Calculated properties

When FeNbSb half-Heusler is calculated with r2SCAN, the calculated minimum direct band gap is 1.39 eV.